First-principles data

compound  space group  case  functional  remark  result  lab value
tetragonal AlPt₃  P4/mbm, No. 127  In-on-Al substitution, 1 out of 8  vdW-DF-cx  -  mean density of states in a window of roughly ±0.4 eV centred on EF 0.581 states/eV per atom  -
MnPt₃La₂Si₄  P4̄m2, No. 115  -  r2SCAN meta-GGA  -  volume per atom 18.4 Å³ per atom  -
Hf3TiBi4  Pmmn  sheet, 2 layers  r2SCAN+SOC  doubtful  mean density of states in a window of roughly ±0.2 eV centred on EF 0.632 states/eV per atom  -
AlGa₂N₂P (100) surface  Imm2, No. 44  film 5.1 angstroms in thickness  HISS  -  CBM depth below vacuum 3.68 eV  -
Au₃RhCa₄ (101̄0) surface  R3̄m, No. 166  film 7.2 angstroms in thickness  r2SCAN+D3(BJ)+SOC  doubtful: it includes the strain energy of another functional's geometry  E_surf 1.06 J m-2  -
InHg₂AgSe₄  I4̄2m, No. 121  neutral Se self-interstitial, 32-site supercell, all Δμ = 0 relative to the elemental phases  HSE06 hybrid DFT  doubtful: it includes the strain energy of another functional's geometry  ΔEf 1.52 eV  -
Ir₂MgO₆  P4₂/mnm, No. 136  neutral Ir-site vacancy, 36 atoms/cell  MS0  -  mean density of states in a window of roughly ±0.4 eV centred on EF 0.463 states/eV per atom  -
SnIn₂Te  I4̄2d, No. 122  P-on-Sn substitution, 1 out of 8  DFT (PBEsol)  doubtful  substitution energy E_sub -0.16 eV  -
wurtzite-derived orthorhombic zinc tin nitride (100) surface  Pna2₁, No. 33  film 8.8 angstroms in thickness  HSE12s  -  calculated electronic band gap 0.91 eV  -
AuScBa  P4/nmm, No. 129  -  PET-OMAD-S (machine-learned potential)  -  polycrystalline shear modulus in the Voigt-Reuss-Hill approximation 13.04 GPa; E_VRH 35.30 GPa; C11 59.63 GPa; C12 28.14 GPa; C13 32.02 GPa; C33 57.34 GPa  -
Pb7SnS6Se2  P-1  neutral O interstitial, 32-atom cell  HSE06 hybrid DFT  -  calculated largest gap near EF 0.711 eV; calculated E_gap (HOMO-LUMO) 0.711 eV  -
GaSc₃O  P6₃/mmc, No. 194  Sn-on-Ga substitution, 1 out of 6  r2SCAN meta-GGA  -  substitution energy E_sub -0.29 eV  -
Ru₆Ta₅Zr  P2/m, No. 10  -  HISS  -  calculated electronic band gap 0.00 eV  -
Pt₂ZrS₂Se₄  P3m1, No. 156  -  r2SCAN+rVV10  -  mean density of states in a window of roughly ±0.4 eV centred on EF 0.131 states/eV per atom  -
Ir₂FeTi₃ (101) surface  P4/mmm, No. 123  film 14.0 angstroms in thickness  DFT-LDA  -  mean density of states in a window of roughly ±0.2 eV centred on EF 0.811 states/eV per atom  -
Rh₂LaB₂N  I4/mmm, No. 139  O-on-N substitution, 1 out of 5  SevenNet-l3i5 (machine-learned potential)  -  substitution energy E_sub -1.11 eV  -
MoNbTaP₃  P3m1, No. 156  Te-on-P substitution (next to 3 Nb and 3 Ta), 1 out of 12  LAK  doubtful: it includes the strain energy of another functional's geometry  substitution energy E_sub 2.74 eV  -
Mg2CdZnS4  I-42m  Ag substituting for Cd, 1 in 5  r2SCAN meta-GGA  -  substitution energy E_sub 2.41 eV  -
Sr3Bi2O  Cmcm  (110) surface, 7.5 Å film  DFT (PBEsol)  -  E_surf 0.67 J m-2  -
SnZnAsSb  Cc, No. 9  Ga-on-Zn substitution, 1 out of 8  HSE06 hybrid DFT  -  calculated largest gap near EF 0.244 eV; calculated E_gap (HOMO-LUMO) 0.000 eV  -
Pt₈Sc₂As  P4/mmm, No. 123  neutral Pt-site vacancy (site 3 of 3), 33-site supercell, all Δμ = 0 relative to the elemental phases  DFT (PBEsol)  -  ΔEf 1.33 eV  -
Ti₅Si₄  P4₁2₁2, No. 92  As-on-Si substitution (site 2 of 2), 1 out of 16  r2SCAN+D3(BJ)-ATM  -  mean density of states in a window of roughly ±0.4 eV centred on EF 0.563 states/eV per atom  -
delafossite copper(I) gallium oxide  R3̄m, No. 166  -  HSE06 hybrid DFT  -  a-axis lattice constant 2.984 Å; lattice parameter c 17.17 Å  a = 2.977, c = 17.171 Å (delafossite)
Mg5Zr4  I4/mmm  -  DFT (PBEsol)  without LO-TO splitting  highest-frequency Γ mode without LO–TO splitting 245 1/cm  -
Sr₃NaSb₂H (100) surface  Immm, No. 71  film 11.8 angstroms in thickness  r2SCAN+D3(BJ)+SOC  doubtful: it includes the strain energy of another functional's geometry  E_surf 1.05 J m-2  -
NbV₃Ta₃  R3̄, No. 148  -  PET-OMat-S (machine-learned potential)  -  C44 28.72 GPa; largest normal-mode wavenumber at the simulation cell's Brillouin-zone center 219.0 1/cm; mixing enthalpy with respect to R3̄ Ta₆Nb and R3̄ V₆Nb 22.53 meV per atom; Poisson's ratio (Voigt–Reuss–Hill average) 0.436; longitudinal acoustic velocity (polycrystalline average) 4.189 km/s; isotropic aggregate VS 1.410 km/s  -
AlGa₃InN₅  Imm2, No. 44  -  HISS  -  calculated largest gap near EF 3.255 eV; calculated E_gap (HOMO-LUMO) 3.255 eV  -
MnNiSn  P63/mmc  (11-20) surface, 6.5 Å film  DFT (PBEsol)  -  E_surf 1.46 J m-2  -
SnNi₂Sb (112̄0) surface  P6̄m2, No. 187  film 9.8 angstroms in thickness  OFR2  doubtful: it includes the strain energy of another functional's geometry  E_surf 1.30 J m-2  -
Pd₂SeS₃  P2₁, No. 4  -  rVV10  -  volume per atom 20.4 Å³ per atom  -
bct elemental tin (101) surface  I4/mmm, No. 139  film 10.3 angstroms in thickness  HSE06 hybrid DFT  -  WF 4.26 eV  Sn (I41/amd): work function = 4.38 eV (clean surface in vacuum)
Sr₃V₂O₈ (strontium orthovanadate)  C2, No. 5  (100) facet, film 8.7 angstroms in thickness  BLYP  -  CBM depth below vacuum 2.16 eV  -